## InAl3As4 (space group P-43m), Co on Al's site, an ordered alloy
HSE results
remark: this method missed its lab check
lowest stable charge: -1 e